According to HSE06 on r2SCAN geometries, a Zn atom (bonded to 5 O; to 4 O without the defect; 2.71 Å from the defect) at interstitial H (charge +1; as a hydroxyl; nearest metals Zn at 2.6 Å, Ga at 2.7 Å, In at 2.7 Å, Zn at 2.7 Å and Zn at 2.8 Å) in amorphous phase of InGaZnO4 (270 K/ps quench) (remark: such values missed their lab check; a learned potential made the glass) has a ⁶⁷Zn NMR quadrupolar coupling parameter C_Q of 23.0 MHz. According to DD-RSH-CAM, an arsenic interstitial in cubic yttrium(III) oxide (Ia-3, no. 206) (remark: a lower state may be missing; this method missed its lab check) has a highest stable charge q of 5 e and a q_min (lowest stable charge state) of -3 e. At the DFT (PBEsol) level, B segregated to the Σ3(110) twist grain boundary of bcc Mo (one solute per 0.84 nm² of boundary area) (remark: only its sign in r2SCAN was checked against measurements) shows a Rice-Wang change in work of separation per solute atom, solute at its most stable site on either fracture surface (negative if embrittling) of -0.37 eV. At the ωB97M-V//ωB97X-D3(BJ) level, the gas-phase dissociation CH2FCHF2⁻ (in loosely held pieces) → CH2FCF2 + H⁻ (parent molecule: 1,1,2-trifluoroethane) (remark: not checked against measurements; the ion is at best metastable) shows a dissociation energy at 0 K of 3.05 eV. According to hybrid DFT (HSE06), the oxygen–oxygen complex (O_{i}–O_{i}) in 4H-silicon carbide (P63mc, no. 186) (4H polytype, charge -1, spin 1/2, about C1 symmetry, nucleus: C with 4 Si at 1.87 to 1.92 Å, 4.56 Å from the atom with the most spin) (remark: this charge is never the stable one) has a carbon-13 contact hyperfine coupling of 20.6 MHz, an axial component b of the carbon-13 hyperfine tensor (A∥ = a + 2b) of 6.43 MHz, a Voronoi atomic spin population ρ of 0.059 electrons, a PAW-sphere s spin population of the atom of 0.004 electrons and an integrated p spin density inside the atomic PAW sphere of 0.035 electrons. At the optB88-vdW//rev-vdW-DF2 level, the reaction HF* → F* + H* on Ru(0001) precovered with 3.9 CO per nm² (1.02 nm² cell) (remark: the same calculation in rev-vdW-DF2 missed its lab check on clean surfaces' barriers; it binds differently on the clean surface) shows an ETS(covered) − ETS(clean), both relative to the gas phase of -0.02 eV. At the PBE0-D3(BJ)//ωB97X-D3(BJ) level, the gas-phase dissociative ionization e⁻ + SnMe(NH2)2 → SnMe(NH2)⁺ + NH2 + 2 e⁻ (remark: not checked against measurements) shows a thermochemical threshold Eth(0 K) of 9.53 eV. According to r2SCAN+rVV10//rev-vdW-DF2, *SiH2F → *SiHF + *H on the Si/Ti-terminated Ti5Si3(0001) facet (remark: not checked against measurements; run without spin, with rev-vdW-DF2's change with spin added; the program warned about an electronic state) has a ΔE_rxn (species adsorbed separately) of -0.68 eV. According to RPBE//rev-vdW-DF2, the reaction RhH* + H* → Rh* + H2* on Al/Rh-terminated RhAl(110) (remark: only an estimate, as no saddle converged) has an activation energy Ea (reference: reactants adsorbed separately) of 1.35 eV. At the r2SCAN with HSE06 band edges level, interstitial K in zinc-blende GeSi (F-43m) (remark: a lower state may be missing) shows a highest stable charge q of 1 e and a q_min (lowest stable charge state) of 0.00 e. According to RPBE//r2SCAN+rVV10, the etch step (*O)Si(OH)3 + H2O(g) + H2O(g) → *OH + H2O(g) + Si(OH)4(g) (H2O breaking the last Si-O back bond, with a second H2O as the proton's relay; once the site has reacted with 2 H2O) on hydroxylated low-cristobalite SiO2(101) with 4.9 non-geminal silanols per nm² (periodic surface cell, 1.63 nm² in area) (remark: r2SCAN+rVV10 missed its lab check on barriers; a higher saddle may lie on the way; the saddle covers only a later part of the step; the saddle covers only part of the step) has an ETS − E_products(ads) of 2.89 eV. According to HSE06 on r2SCAN+rVV10 geometries, a WSSe-on-MoSe2 heterobilayer in AbA CaC registry (S-W-Se with S at the interface) (stacking listed bottom to top, anions in uppercase, layers strained to a common in-plane lattice constant) (remark: not checked against measurements) has a calculated VBM–CBM gap of 1.46 eV. According to PBEsol on HSE06 geometries, the model's only O atom bonded to two Al in the amorphous Al2O3 in a stack of Al2O3 on 4H-SiC(0001) (remark: atoms' shifts narrowly missed their lab check; one small model of the interface) has an initial-state XPS shift of the O 1s line relative to its mean position within the amorphous Al2O3 of -0.90 eV. According to optB88-vdW//r2SCAN+rVV10, the reaction N-H* + HfCl4 → N-HfCl3* + HCl at a full inhibitor layer of dichlorodimethylsilane (bound by SiMe2Cl2 + H* → SiC2H6Cl* + HCl; 2.6 per nm²), less one molecule per cell, on a-Si3N4 with an areal density of 4.3 per nm² for NH2 and 4.3 per nm² for NH (1.16 nm² of surface per supercell) (remark: not checked against measurements; its edge-sharing tetrahedra may be unusually reactive; one patch of a glass that a learned potential made; the slab has a lower form) has an E(separated products) − E(separated reactants) of -0.04 eV. At the harmonic transition-state theory on r2SCAN+rVV10//rev-vdW-DF2 level, *SiH2I → *SiH2 + *I on NbSi2(10-12) (Si-terminated) (remark: the same calculation in rev-vdW-DF2 missed its lab check on barriers; the saddle has no imaginary mode on a rigid slab) shows a log10 of the site-normalized backward rate constant in s⁻¹ at unit coverages, 300 °C of 7.2. At the r2SCAN+rVV10 level, Ti-doped wurtzite Al0.67Sc0.33N with Ti on 18.8% of cation sites and charge-compensating vacancies on 6.25% of cation sites (zero stress, one Al20Sc16Ti9N48 special quasirandom structure (SQS)) shows a longitudinal sound velocity v33^D of 7.77 km/s. According to DD-PBE0 on HSE06 geometries, a boron-vacancy complex (B_{Si}–V_{Si}) in c-silicon (charge -1, spin 1, about C3v symmetry, nucleus: Si with 3 Si at 2.36 to 2.37 Å, with the most spin, mean of 3 alike) (remark: the isotropic part lacks core polarization) has a ²⁹Si isotropic hf coupling (Axx + Ayy + Azz)/3 of -221 MHz and a ²⁹Si dipolar hyperfine coupling T (A∥ = a_iso + 2T) of -17.3 MHz. At the optB88-vdW//rev-vdW-DF2 level, the reaction NiI2* → NiI* + I* on Ni-terminated δ-Ni2Si(100) (axes b < a < c) (remark: the same calculation in rev-vdW-DF2 missed its lab check; no saddle, as the path falls straight to the products; the top lies below the separated reactants or products) shows a barrier along the proposed path, relative to the adsorbed reactant of -0.09 eV. At the hybrid DFT (HSE06) level, a Si atom (bonded to 2 O at 1.65 to 1.68 Å and 2 N at 1.71 to 1.76 Å; at the interface) in a stack of bilayer of a-Al2O3 on top of a-Si3N4 (remark: one small model of the interface) shows an IAO-derived net atomic charge q(Si) in the ground state of 1.65 e. At the scalar-relativistic LDA level, a free pair of neutral aluminum and krypton atoms (lowest electronic state found, head-on collision, vs. center-of-mass energy) (remark: not checked against measurements) shows a distance of closest approach at 1000 eV of 0.4949 Å and a distance of closest approach at 3000 eV of 0.3233 Å. According to transition-state theory on HSE06-D3(BJ)//r2SCAN+rVV10 with a ωB97M-V cluster correction, the etch step H(g) → H (on its neighbour Ge), with none of the surface's bonds parted (the first reaction of H• near the Ge-Ge back bond of (*Ge)3GeCl) on Ge(111) with one Cl bonded to every outermost Ge atom (periodic surface cell, 1.25 nm² in area) (remark: r2SCAN+rVV10 missed its lab check on barriers; a lower path may exist; another bond may react more easily; semilocal DFT tends to lower or remove radicals' barriers; the saddle may be that of another motion) has a log10 of the rate in s⁻¹ at which a free site reacts over the barrier with the gas at 1 Torr, 25 °C of 1.2, a log10 of the rate in s⁻¹ at which a free site reacts over the barrier with the gas at 1 Torr, 250 °C of 2.9 and a log10 of the rate in s⁻¹ at which a free site reacts over the barrier with the gas at 1 Torr, 600 °C of 3.9. At the r2SCAN (VASP) level, substitutional In on the Al site at the (111) intrinsic stacking fault in cubic aluminum (Fm-3m, no. 225) (remark: not checked against measurements) shows an E_seg at the site nearest the fault plane, negative for binding of -0.041 eV. According to one-shot HSE06 on r2SCAN+rVV10 orbitals and geometries, an unsupported (101) nanosheet comprising 8 cationic layers of orthorhombic Pca21-HfO2 (polar axis along c, under -3% biaxial strain, clean surfaces labeled by the as-cut polarization) (remark: not checked against measurements; the film left that phase as it relaxed, and what it became depends on the search; the k-mesh can miss a band edge) has an IE (positive polar face) of 6.61 eV, an ionization energy of the negative polar surface of 6.61 eV, a depth of the conduction band minimum below the vacuum level of the positive polar face of 1.87 eV, an electron affinity of the negative polar surface of 1.87 eV and a calculated VBM–CBM gap (counting any surface states) of 4.74 eV. At the HISS level, the N-for-O substitution in amorphous In-Ga oxide with 3 In to every 1 Ga (O site originally coordinated by four In atoms at 2.15, 2.16, 2.17 and 2.21 Å) (remark: a learned potential made the glass; not checked against measurements, and a related check on crystals missed; a single hole may be bound too weakly; one site in one model; includes a lasting rearrangement of the glass) shows a (1+/0) CTL below the CBM of 1.59 eV and a (1+/0) CTL above the VBM of 1.55 eV.